Computed values

compound  space group  system  theory  mean density of states in a window of roughly ±0.4 eV centred on E_F [states/eV per atom]
CaAg6In6  C2/m, #12  Cd at the Ag position (Cd_{Ag}) (site 1 of 2), 1 out of 12  N12  0.336
WMoRu3Co3  P-6m2, #187  Rh at the Ru position (Rh_{Ru}), 1 out of 9  r²SCAN+rVV10  0.775
Mg4Y5Ag  P4/mmm, #123  -  GAM  1.040
Ca3YAu4  Im-3m, #229  neutral interstitial O atom (O_{i}), 32 atoms/cell  r²SCAN+rVV10  0.542
Ag2Sn2SiGeSe8  C2, #5  -  HSE06 hybrid DFT  0.354
SrMgRh4  F-43m, #216  neutral Sr-site vacancy (V_{Sr}), 24 atoms/cell  r2SCAN meta-GGA  1.032
Ca3TaNb3N8  R-3m  neutral Ta-on-Nb antisite, 30-atom cell  r²SCAN+SOC  0.240
Cu3In  I4/mmm  Pd substituting for Cu (site 2 of 2), 1 in 24  HSE06 hybrid DFT  0.227
Sc12TiAl3  P4/mmm, #123  La at the Sc position (La_{Sc}) (site 1 of 5), 1 out of 24  DFT (PBEsol)  1.274
NbV2  Fd-3m, #227  W at the Nb position (W_{Nb}), 1 out of 8  r2SCAN meta-GGA  1.199
HfW3Mo4N8  Pm, #6  C at the N position (C_{N}) (site 5 of 8), with 12.5% carbon  DFT (PBEsol)  0.371
Pd2NiSe4  Imma, #74  neutral Ni-site vacancy (V_{Ni}), 28 atoms/cell  r²SCAN+rVV10  0.536
BaAgIn6  P4/mmm, #123  -  TASK  0.292
Cu3AsS4  P-43m, #215  -  rev-vdW-DF2  0.389
SrCaN4  C2, #5  -  DFT (PBEsol)  0.444
TiNi2Al5  I4/mmm, #139  neutral interstitial C atom (C_{i}), 32 atoms/cell  r2SCAN meta-GGA  0.302